Calculated properties

formula; case; method; remark; in-plane stress along the cell's 5.03 Å edge (of the equally strained bulk crystal, positive if tensile) [GPa]; in-plane stress perpendicular to the cell's 5.03 Å edge (of the equally strained bulk crystal, positive if tensile) [GPa]; in-plane shear stress magnitude along the cell's 5.03 Å edge (of the equally strained bulk crystal) [GPa]
freestanding (100)-oriented tetragonal Hf0.5Zr0.5O2 (P42/nmc) thin film with a thickness of 8 cation layers; (hkl) in the 3.6 × 3.6 × 5.2 Å cell setting, Hf/Zr ordered in alternate planes, in-plane εxx = εyy = -3%, no adsorbates; r²SCAN+rVV10; not checked against measurements; -5.43; -5.95; 0.03